Calculations on Fr₂AsCl₅ [I4mm, no. 107] with PET-MAD-S 1.6 (machine-learned potential) yield a bulk modulus B_0 of 15 GPa.

With RPA@r2SCAN, we obtain for BiAlMg₂O₆ [R3, no. 146] a formation energy per atom of -2.4 eV per atom.

With LAK, we obtain for Au₂K₃Br [P4/mmm, no. 123] a calculated direct gap E_g,dir of 2.208 eV.

Calculations on La₂Sc [C2/c, no. 15] with AM05 yield a near-Fermi-level density of states (DOS, window half-width ≈ 0.2 eV) of 1.811 states/eV per atom.

With r2SCAN meta-GGA, we obtain for BaNi4O8 [R-3m] a near-Fermi-level density of states (DOS, window half-width ≈ 0.4 eV) of 0.390 states/eV per atom, a spin polarisation near the Fermi level of 13.74 % and a maximum atom-resolved spin moment of 1.649 μ_B.

With DFT-LDA, we obtain for HfSeH₂ [Pmn2₁, no. 31] a near-Fermi-level density of states (DOS, window half-width ≈ 0.2 eV) of 0.008 states/eV per atom.

Calculations on Cs2Pb2I2Cl3Br [Amm2] (+5.4% shear strain between [100] and [001]) with DFT (PBEsol) (remark: without LO-TO splitting) yield an ω_max(Γ) of 218 1/cm.

With r2SCAN+D3(BJ), we obtain for SnHf₂S₃Se₃ [P3m1, no. 156] (remark: without LO-TO splitting) an ω_max(Γ) of 350 1/cm.